First-principles data

Q: What does MACE-MPA-0 (machine-learned potential) give for GdRhGa (P-62m)?
A: The shear modulus (VRH average) is 32.13 GPa, the polycrystalline Young's modulus (Hill) is 86.26 GPa, the second-order elastic constant C11 is 122.6 GPa, the second-order elastic constant C12 is 61.82 GPa, the second-order elastic constant C13 is 83.13 GPa and the second-order elastic constant C33 is 123.7 GPa.

Task: estimate the PET-OMat-S (machine-learned potential) result for Mn2CoSn3 (Cmmm).
Answer: shear modulus (VRH average) 54.28 GPa, polycrystalline Young's modulus (Hill) 132.4 GPa, Poisson's ratio (Voigt–Reuss–Hill average) 0.220, longitudinal acoustic velocity (polycrystalline average) 4.385 km/s, S-wave velocity of the polycrystalline material 2.628 km/s and Debye temperature from elastic constants 327.4 K

Q: What does r2SCAN give for Sn2PbCdSe4 (Cmmm)?
A: The shear modulus (VRH average) is 25.69 GPa, the polycrystalline Young's modulus (Hill) is 66.90 GPa, the Poisson's ratio (Voigt–Reuss–Hill average) is 0.302, the longitudinal acoustic velocity (polycrystalline average) is 3.650 km/s, the S-wave velocity of the polycrystalline material is 1.945 km/s and the Debye temperature from elastic constants is 216.5 K.

Q: What does r2SCAN give for Sc5Ag4Al (P4/mmm)?
A: The shear modulus (VRH average) is 37.24 GPa, the polycrystalline Young's modulus (Hill) is 97.78 GPa, the second-order elastic constant C11 is 116.1 GPa, the second-order elastic constant C12 is 71.44 GPa, the second-order elastic constant C13 is 73.40 GPa and the second-order elastic constant C33 is 114.9 GPa.

Task: estimate the PET-OMat-S+D3(BJ) (machine-learned potential) result for Mg5STe4 (Imm2).
Answer: shear modulus (VRH average) 12.72 GPa, polycrystalline Young's modulus (Hill) 34.54 GPa, Poisson's ratio (Voigt–Reuss–Hill average) 0.357, longitudinal acoustic velocity (polycrystalline average) 3.980 km/s, S-wave velocity of the polycrystalline material 1.875 km/s and Debye temperature from elastic constants 201.1 K

Task: estimate the PET-OMat-S (machine-learned potential) result for TaNbSe8 (P422).
Answer: shear modulus (VRH average) 33.42 GPa, polycrystalline Young's modulus (Hill) 82.20 GPa, second-order elastic constant C11 101.6 GPa, second-order elastic constant C12 27.64 GPa, second-order elastic constant C13 17.20 GPa and second-order elastic constant C33 130.2 GPa

Task: estimate the MACE-MPA-0 (machine-learned potential) result for D022-Mn3Ga (remark: not the ground state; doubtful: it relaxed to a cell whose proportions differ from the given one's by over 8%).
Answer: shear modulus (VRH average) 55.67 GPa, polycrystalline Young's modulus (Hill) 144.7 GPa, structural energy difference relative to the P63/mmc form 17.86 meV atom⁻¹, Poisson's ratio (Voigt–Reuss–Hill average) 0.300, longitudinal acoustic velocity (polycrystalline average) 5.025 km/s and S-wave velocity of the polycrystalline material 2.686 km/s

Task: estimate the PET-OMat-S (machine-learned potential) result for ScRh4Ga3 (Pmmm).
Answer: shear modulus (VRH average) 59.64 GPa, polycrystalline Young's modulus (Hill) 159.8 GPa, Poisson's ratio (Voigt–Reuss–Hill average) 0.340, longitudinal acoustic velocity (polycrystalline average) 5.099 km/s, S-wave velocity of the polycrystalline material 2.510 km/s and Debye temperature from elastic constants 343.3 K

Task: estimate the PET-OMat-S (machine-learned potential) result for Nb4Re (I4/m).
Answer: shear modulus (VRH average) 51.59 GPa, polycrystalline Young's modulus (Hill) 142.6 GPa, second-order elastic constant C11 269.9 GPa, second-order elastic constant C12 174.6 GPa, second-order elastic constant C13 153.5 GPa and second-order elastic constant C33 315.1 GPa

Task: estimate the PBEsol result for Mg6Te5Se (C2/m).
Answer: shear modulus (VRH average) 34.32 GPa, polycrystalline Young's modulus (Hill) 84.40 GPa, Poisson's ratio (Voigt–Reuss–Hill average) 0.230, longitudinal acoustic velocity (polycrystalline average) 4.509 km/s and S-wave velocity of the polycrystalline material 2.671 km/s

Task: estimate the MACE-MPA-0 (machine-learned potential) result for Mo2Ru (P-3m1).
Answer: shear modulus (VRH average) 38.93 GPa, polycrystalline Young's modulus (Hill) 111.6 GPa, second-order elastic constant C11 385.8 GPa, second-order elastic constant C12 264.6 GPa, second-order elastic constant C13 215.3 GPa and second-order elastic constant C33 353.7 GPa

Task: estimate the PET-OMat-S (machine-learned potential) result for KYCoCl6 (P312).
Answer: shear modulus (VRH average) 7.14 GPa, polycrystalline Young's modulus (Hill) 18.65 GPa, second-order elastic constant C11 36.52 GPa, second-order elastic constant C12 15.94 GPa, second-order elastic constant C13 10.46 GPa and second-order elastic constant C33 15.15 GPa

Task: estimate the PET-OMat-S (machine-learned potential) result for TaRh (P4/nmm).
Answer: shear modulus (VRH average) 57.13 GPa, polycrystalline Young's modulus (Hill) 156.9 GPa, second-order elastic constant C11 256.3 GPa, second-order elastic constant C12 226.0 GPa, second-order elastic constant C13 164.8 GPa and second-order elastic constant C33 244.4 GPa

Q: What does SevenNet-0+D3(BJ) (machine-learned potential) give for SrYF5 (P4/mmm)?
A: The shear modulus (VRH average) is 46.29 GPa, the polycrystalline Young's modulus (Hill) is 118.5 GPa, the second-order elastic constant C11 is 184.6 GPa, the second-order elastic constant C12 is 55.90 GPa, the second-order elastic constant C13 is 61.50 GPa and the second-order elastic constant C33 is 105.6 GPa.

Task: estimate the PET-MAD-S 1.6 (machine-learned potential) result for Ti3W2Rh (I4/mmm) (I4/mmm order with 67% unlike pairs).
Answer: shear modulus (VRH average) 54.33 GPa, polycrystalline Young's modulus (Hill) 148.1 GPa, highest zone-center phonon frequency of the computed cell 296.3 cm-1, energy relative to the ordered P4/mmm structure 45.30 meV atom⁻¹, Poisson's ratio (Voigt–Reuss–Hill average) 0.363 and longitudinal acoustic velocity (polycrystalline average) 4.797 km/s

Task: estimate the PET-OMat-S (machine-learned potential) result for Sc4Ag2InAl (R-3m).
Answer: shear modulus (VRH average) 31.65 GPa, polycrystalline Young's modulus (Hill) 83.20 GPa, second-order elastic constant C11 134.8 GPa, second-order elastic constant C12 51.58 GPa, second-order elastic constant C13 38.44 GPa and second-order elastic constant C33 146.0 GPa

Q: What does PBEsol give for hexagonal Y2O3 (P-3m1)?
A: The shear modulus (VRH average) is 51.32 GPa, the polycrystalline Young's modulus (Hill) is 138.3 GPa, the second-order elastic constant C11 is 258.9 GPa, the second-order elastic constant C12 is 149.4 GPa and the second-order elastic constant C13 is 101.3 GPa.
In experiments on Y2O3 (bixbyite, Ia-3), the Young's modulus is 175 GPa. In experiments on Y2O3 (cubic, Ia-3), the shear modulus is 65.5 GPa (polycrystal, 298 K, resonance).

Task: estimate the PET-OMat-S (machine-learned potential) result for Ni5In2 (Cccm).
Answer: shear modulus (VRH average) 50.99 GPa, polycrystalline Young's modulus (Hill) 136.6 GPa, Poisson's ratio (Voigt–Reuss–Hill average) 0.340, longitudinal acoustic velocity (polycrystalline average) 4.803 km/s, S-wave velocity of the polycrystalline material 2.367 km/s and Debye temperature from elastic constants 331.2 K

Task: estimate the MACE-MPA-0 (machine-learned potential) result for Mg2AsBiO6 (R3).
Answer: shear modulus (VRH average) 60.59 GPa, polycrystalline Young's modulus (Hill) 158.1 GPa, second-order elastic constant C11 238.9 GPa, second-order elastic constant C12 104.9 GPa, second-order elastic constant C13 83.24 GPa and second-order elastic constant C33 199.3 GPa

Q: What does PET-MAD-S 1.6+D3(BJ) (machine-learned potential) give for CsCdInCl6 (P312)?
A: The shear modulus (VRH average) is 6.79 GPa, the polycrystalline Young's modulus (Hill) is 18.18 GPa, the second-order elastic constant C11 is 34.00 GPa, the second-order elastic constant C12 is 17.75 GPa, the second-order elastic constant C13 is 13.94 GPa and the second-order elastic constant C33 is 19.79 GPa.

Task: estimate the PET-OMAD-S (machine-learned potential) result for ZrAl2N (Cmmm) (on the lattice of ZrTi2N).
Answer: shear modulus (VRH average) 39.88 GPa, polycrystalline Young's modulus (Hill) 106.1 GPa, Poisson's ratio (Voigt–Reuss–Hill average) 0.331, longitudinal acoustic velocity (polycrystalline average) 5.904 km/s, S-wave velocity of the polycrystalline material 2.969 km/s and Debye temperature from elastic constants 405.5 K

Task: estimate the EAM (force field) result for CoNiCu (P3m1).
Answer: shear modulus (VRH average) 70.31 GPa, polycrystalline Young's modulus (Hill) 183.2 GPa, structural energy difference relative to the P4/nmm form 5.21 meV atom⁻¹, Poisson's ratio (Voigt–Reuss–Hill average) 0.302, longitudinal acoustic velocity (polycrystalline average) 5.280 km/s and S-wave velocity of the polycrystalline material 2.810 km/s

Q: What does PET-MAD-S 1.6 (machine-learned potential) give for BaGaSiF (P4/nmm)?
A: The shear modulus (VRH average) is 22.88 GPa, the polycrystalline Young's modulus (Hill) is 59.85 GPa, the second-order elastic constant C11 is 84.84 GPa, the second-order elastic constant C12 is 45.22 GPa, the second-order elastic constant C13 is 39.86 GPa and the second-order elastic constant C33 is 58.53 GPa.

Q: What does PET-MAD-S 1.6 (machine-learned potential) give for CdSn2As2 (R-3m)?
A: The shear modulus (VRH average) is 15.19 GPa, the polycrystalline Young's modulus (Hill) is 41.33 GPa, the second-order elastic constant C11 is 88.35 GPa, the second-order elastic constant C12 is 35.30 GPa, the second-order elastic constant C13 is 33.62 GPa and the second-order elastic constant C33 is 67.11 GPa.

Task: estimate the r2SCAN result for Cs2TlRhCl6 (Fm-3m).
Answer: shear modulus (VRH average) 11.14 GPa, polycrystalline Young's modulus (Hill) 28.88 GPa, second-order elastic constant C11 52.61 GPa, second-order elastic constant C12 9.11 GPa and second-order elastic constant C44 6.87 GPa

Q: What does MACE-MPA-0 (machine-learned potential) give for TiPdS2 (P-6m2)?
A: The shear modulus (VRH average) is 26.88 GPa, the polycrystalline Young's modulus (Hill) is 72.55 GPa, the second-order elastic constant C11 is 103.6 GPa, the second-order elastic constant C12 is 41.71 GPa, the second-order elastic constant C13 is 57.53 GPa and the second-order elastic constant C33 is 281.4 GPa.

Q: What does MACE-MPA-0 (machine-learned potential) give for BeZn4S3Se2 (R3m)?
A: The shear modulus (VRH average) is 30.32 GPa, the polycrystalline Young's modulus (Hill) is 78.94 GPa, the second-order elastic constant C11 is 109.9 GPa, the second-order elastic constant C12 is 47.07 GPa, the second-order elastic constant C13 is 36.80 GPa and the second-order elastic constant C33 is 137.2 GPa.

Q: What does MACE-MPA-0+D3(BJ) (machine-learned potential) give for BeCuGaTe3 (Cc)?
A: The shear modulus (VRH average) is 27.33 GPa, the polycrystalline Young's modulus (Hill) is 71.09 GPa, the Poisson's ratio (Voigt–Reuss–Hill average) is 0.301, the longitudinal acoustic velocity (polycrystalline average) is 4.091 km/s, the S-wave velocity of the polycrystalline material is 2.184 km/s and the Debye temperature from elastic constants is 247.2 K.

Task: estimate the PET-OMAD-S (machine-learned potential) result for LaVS4 (I41/a).
Answer: shear modulus (VRH average) 14.97 GPa, polycrystalline Young's modulus (Hill) 41.05 GPa, second-order elastic constant C11 75.44 GPa, second-order elastic constant C12 43.73 GPa, second-order elastic constant C13 44.19 GPa and second-order elastic constant C33 64.17 GPa

Q: What does PET-OMAD-S (machine-learned potential) give for W2NbAl5 (I4/mmm) (on the lattice of Ti2NbAl5)?
A: The shear modulus (VRH average) is 55.37 GPa, the polycrystalline Young's modulus (Hill) is 146.4 GPa, the second-order elastic constant C11 is 167.8 GPa, the second-order elastic constant C12 is 127.5 GPa, the second-order elastic constant C13 is 111.1 GPa and the second-order elastic constant C33 is 197.5 GPa.

Task: estimate the PBEsol result for ScOF (R-3m).
Answer: shear modulus (VRH average) 64.96 GPa, polycrystalline Young's modulus (Hill) 171.2 GPa, second-order elastic constant C11 266.2 GPa, second-order elastic constant C12 116.4 GPa and second-order elastic constant C13 124.1 GPa

Task: estimate the PET-OMat-S (machine-learned potential) result for Ag2MgSiTe4 (I-4).
Answer: shear modulus (VRH average) 14.47 GPa, polycrystalline Young's modulus (Hill) 38.59 GPa, second-order elastic constant C11 51.41 GPa, second-order elastic constant C12 32.04 GPa, second-order elastic constant C13 32.55 GPa and second-order elastic constant C33 50.47 GPa